formula; case; method; remark; pressure coefficient of the transition level's height above the valence band (+1/0) [meV/GPa]; pressure coefficient of the transition level's depth below the conduction band (+1/0) [meV/GPa]
low quartz (SiO2); complex of an interstitial K atom and a C dopant on a Si site, lowest-energy structure taken separately for each charge; r2SCAN; "depends on the cell's size; not checked against measurements"; 205; -112